Simulation summary

1. Ti substituting for Ni at the (110) twin boundary in MnP-type NiSi, 1.47 solute atoms per nm²: PBEsol (remark: not checked against measurements) segregation energy from the same sort of site in bulk NiSi (negative if bound) (most stable site) -0.69 eV
2. Ta_B defect in a freestanding h-BN monolayer: rev-vdW-DF2 (remark: the electrons may not be bound; the conduction band edge is a weakly bound state; such values missed their lab check) transition level below conduction band (0/-1) 0.08 eV
3. aqueous conversion of [WO2(H3SiO4)2(H2O)2] (distorted octahedral, singlet, ligand bound by 2 O, protonated at O ×6) to [WO(H3SiO4)2(OH)2(H2O)] (octahedral, singlet, ligand bound by 2 O, protonated at O ×6), balanced by liquid water; ligand, in any protonation state: silicate: PBE0-D3(BJ)/SMD//B3LYP-D4 with no outer waters (remark: not checked against measurements) standard Gibbs energy change at 25 °C 0.1 kJ/mol
4. SiO$_{2}$ on the (001) surface of Si$_{0.75}$Ge$_{0.25}$ constrained in plane to the silicon lattice, Ge vacancy (charge 0; 0.5 Å into the Si0.75Ge0.25 from the interface; nearest its centre are O at 1.5 Å, Si at 2.2 Å and Ge at 2.4 Å) in a stack: PBEsol on HSE06 geometries (remark: atoms' shifts narrowly missed their lab check; one small model of the interface; the alloy is an ordered stand-in; atoms move off their sites) initial-state O 1s binding-energy shift caused by the defect (one atom 3.8 Å from the defect's centre) 0.07 eV, initial-state O 1s binding-energy shift caused by the defect (one atom 3.9 Å from the defect's centre) 0.07 eV, initial-state Si 2p binding-energy shift caused by the defect (one atom 3.9 Å from the defect's centre, the lower in value of 2 sorts there) -0.06 eV, initial-state Si 2p binding-energy shift caused by the defect (one atom 3.9 Å from the defect's centre, the higher in value of 2 sorts there) 0.01 eV, initial-state O 1s binding-energy shift caused by the defect (one atom 4.0 Å from the defect's centre) -0.12 eV